DFT results

Within r2SCAN+U, orthorhombic INi₂O₆ in No. 58 is found to have a density of 5.78 g/cm³, an energy above competing phases of 8 meV/atom and a states at Fermi level of 0.23 per eV per atom. monoclinic GaMoO₃ in No. 15 was studied in r2SCAN+U, where its volume equals 13.0 Å³/atom. orthorhombic CaScTl in No. 62 (no spin) was studied in r2SCAN meta-GGA, where its formation energy equals -0.40 eV/atom. monoclinic CdCu₂S₃SiTe in No. 8 was studied in r2SCAN+rVV10, where its formation energy equals -0.50 eV/atom. trigonal AsNOTh₂ in No. 156 was studied in r2SCAN meta-GGA, where its formation energy equals -2.54 eV/atom. trigonal N₂SrZn₂ in No. 164 was studied in Boltzmann equation in the hybrid HSE06, where its share of the lattice thermal conductivity that is tunnelling between modes at 300 K by the Boltzmann equation in HSE06 equals 2.64 %, its ratio of the best direction's lattice thermal conductivity to the worst's at 300 K by the Boltzmann equation in HSE06 equals 1.00, its lattice thermal conductivity in HSE06 at 300 K in the worst direction equals 9.20 W/(m K), its mean width of the phonons, as a share of their frequency, at 300 K by the Boltzmann equation in HSE06 equals 2.92 % and its mean lattice thermal conductivity at 300 K by the Boltzmann equation in HSE06 equals 9.22 W/(m K). The (0001) surface of rhombohedral Ag₆Cl₁₂Mo in No. 148 was studied in r2SCAN meta-GGA, where its surface energy equals 0.09 J/m2. Within r2SCAN meta-GGA, tetragonal AlCu₂InSe₄ in No. 82 is found to have a shear modulus of 27 GPa and a Young's modulus of 71 GPa.